Pca2_1 HfO<sub>2</sub> (010) slab in vacuum (6 cation layers), polar c axis, 1 O adsorbed as peroxide per 26 Å² cell on each surface | r2SCAN+rVV10 (remark: not checked against measurements) | ECN of cation layer 1 from each surface, averaged over the two sides 6.0 | ECN of cation layer 2 from each surface, averaged over the two sides 6.2 | ECN of cation layer 3 from each surface, averaged over the two sides 6.8
unsupported 3-cation-layer ZrO<sub>2</sub> (110) slab cleaved from the centrosymmetric orthorhombic Pbcn phase, pristine surface, indexed using lattice parameters 5.0, 5.6 and 5.2 Å | r2SCAN+rVV10 (remark: not checked against measurements; the Pbcn crystal isn't quite a minimum; it may have no barrier to the lower form; only metastable) | ECN of cation layer 1 from each surface, averaged over the two sides 5.3 | ECN of cation layer 2 from each surface, averaged over the two sides 6.3
Pca2_1 Hf<sub>0.5</sub>Zr<sub>0.5</sub>O<sub>2</sub> (111) slab in vacuum (6 cation layers), P ∥ c, alternating Hf/Zr planes, 1×2 cell, 2 OH⁻ (+ face) and 2 H⁺ (− face) adsorbed per 91 Å² | r2SCAN+rVV10 (remark: not checked against measurements) | ECN of cation layer 1 from the P+ surface 6.0 | ECN of cation layer 2 from the P+ surface 6.7 | ECN of cation layer 3 from the P+ surface 6.8 | ECN of cation layer 4 from the P+ surface 6.8 | ECN of cation layer 5 from the P+ surface 6.8 | ECN of cation layer 6 from the P+ surface 5.9